Computed values

HSE run on Cu2NaKTeSe in P3m1, no. 156, 1:1 superlattice finished: mean atomic volume = 24.5 Å³ per atom
MS2 run on IrAl2 in Fm-3m (remark: doubtful: it includes the strain energy of another functional's geometry) finished: formation energy from the elements = -0.61 eV atom⁻¹
PET-OMat-S (machine-learned potential) run on PdPtHf6 in Pm-3, no. 200 finished: isotropic shear modulus μ (Hill approximation) = 32.82 GPa, Young's modulus (Voigt–Reuss–Hill average) = 90.60 GPa, C11 = 199.2 GPa, C12 = 89.94 GPa, C44 = 23.04 GPa, max. Γ phonon freq. (computed cell) = 202.4 cm-1
HSE run on Sr2Sb2O4BrCl in P-1, 2 + 2 superlattice finished: formation energy from the elements = -2.11 eV atom⁻¹
GGA-PBEsol run on LiAuS in Cmcm finished: formation energy from the elements = -0.64 eV atom⁻¹
PET-OMat-S (machine-learned potential) run on LaAg2AlPb in P4/mmm, 2 + 2 superlattice finished: mean atomic volume = 24.4 Å³ per atom
optB88-vdW run on PtPdMo in Cmmm, no. 65, 1:1 superlattice finished: DOS near EF (about ±0.4 eV) = 0.797 states/eV per atom
HSE run on HgCu2SbS4 in I-42m finished: computed VBM–CBM gap = 0.00 eV
PET-OMAD-S (machine-learned potential) run on Cu4Ge2Se3S3 in Pmm2, no. 25, 1:1 superlattice finished: formation energy from the elements = -0.30 eV atom⁻¹
PBEsol+U+SOC run on PbFCl-type NdSeF finished: net spin moment = 0.98 Bohr magnetons per atom
PET-OMat-S (machine-learned potential) run on Co2PdMoGe2 in P4mm, no. 99 finished: bulk elastic modulus = 173 GPa
DFT-LDA run on α-titanium finished: DOS near EF (about ±0.4 eV) = 1.272 states/eV per atom